Calculated properties

## orthorhombic Zr₂Ti₂CrN₅ (#71)
DFT-PBEsol results
distance from chromium to the furthest atom in its first coordination sphere: 2.183 angstrom

## hcp Ni (P63/mmc)
DFT-r2SCAN results
min. optical phonon freq. at Γ (imag. as negative): 111.0 1/cm

## rhombohedral YAlN₂ (#166)
RPBE results
average volume per atom: 11.8 Å³/atom

## hexagonal Al₂B₂N₃Sb (#187)
rVV10 results
remark: without LO-TO splitting
highest phonon wavenumber at q = 0 (without LO–TO splitting): 663 1/cm

## Al3InN4 (I4/mmm), on the lattice of Sc3InN4
DFT-PBEsol results
theoretical lowest direct band-gap energy E_dir: 1.499 eV

## Ga2PAs (Pmn21)
r²SCAN+rVV10 results
average volume per atom: 21.3 Å³/atom

## tetragonal ordered TiGa₀.₅Al₀.₅ (#123)
DFT-PBE results
formation energy from the elements: -0.44 eV/atom

## Sn2GeSi5 (P3m1)
optB88-vdW results
remark: doubtful: it includes the strain energy of another functional's geometry
formation energy from the elements: 0.18 eV/atom

## trigonal Ta₂VC₃ (#164)
PET-OMat-S (machine-learned potential) results
remark: without LO-TO splitting
highest phonon wavenumber at q = 0 (without LO–TO splitting): 630 1/cm

## monoclinic ordered Ta₀.₂₅Nb₀.₇₅S₂ (#10), (001) in-plane biaxial strain of -0.75%
GFN1-xTB (tight binding) results
remark: doubtful: this method may have relaxed the cell to another structure than the given one
theoretical band gap: 0.00 eV

## rock-salt hafnium carbide, pressure: 3 GPa
DFT-PBEsol results
bulk modulus B_0: 268 GPa
measured: HfC (Fm-3m) at ambient pressure: bulk modulus = 241 GPa (298 K)

## LaLuAl2O6 (P-3m1), at 12 GPa
DFT-r2SCAN results
lattice parameter a: 3.448 angstrom
cell parameter along the c axis: 11.32 angstrom
volumetric mass density: 6.612 g/cm³
mean nearest-neighbor separation: 1.906 angstrom
distance from lutetium to the closest atom in its first coordination shell: 2.205 angstrom
distance from lutetium to the furthest atom in its first coordination sphere: 2.205 angstrom

## cubic platinum (#225)
vdW-DF2 results
bulk modulus B_0: 156 GPa
measured: bulk modulus = 278.3 GPa (298 K, isothermal)

## hexagonal Pd₂Ge (#194), pressure: 3 GPa
DFT-PBE results
lattice parameter a: 4.303 angstrom
cell parameter along the c axis: 5.627 angstrom
volumetric mass density: 10.51 g/cm³
mean nearest-neighbor separation: 2.594 angstrom
distance from palladium to the closest atom in its first coordination shell: 2.484 angstrom
distance from palladium to the furthest atom in its first coordination sphere: 2.855 angstrom
measured: Pd2Ge (Fe2P type, P-62m) at ambient pressure: density = 10.69 g/cm³ (X-ray density)

## tetragonal Mg₂PtAg (#123), +3.6% [100]/[001] shear strain
DFT-PBEsol results
electronic density of states near the Fermi level (within about 0.2 eV): 0.331 states/eV per atom
⟨v_F⟩: 7.918 10⁵ m/s
stress in shear: 2.565 GPa

## hexagonal titanium nitride (#194)
DFT-PBE results
formation energy from the elements: -1.69 eV/atom
measured: TiN (Fm-3m): formation enthalpy = -80 kcal/mol, or -1.73 eV/atom (298 K)